Computed values

Al1 Si1 Y1 [P-6m2] | r²SCAN | resistivity × MFP, worst axis 61.7 ×10⁻¹⁶ Ω m²
Al1 Cu2 Ga2 [Pmmn] | r²SCAN | resistivity × MFP, worst axis 18.0 ×10⁻¹⁶ Ω m²